Computed values

At the r²SCAN level, a (1 0 0)-oriented surface of palladium indium arsenide Pd$_3$In$_2$As (space group Cmc2$_1$) (5.8 Å film) (remark: doubtful: it includes the strain energy of another functional's geometry) shows a surface energy σ of 1.00 J m⁻².
At the vdW-DF2 level, orthorhombic CaZrO$_3$ (0 0 1) (5.6 Å film) shows a valence band maximum below the vacuum level of 5.69 eV.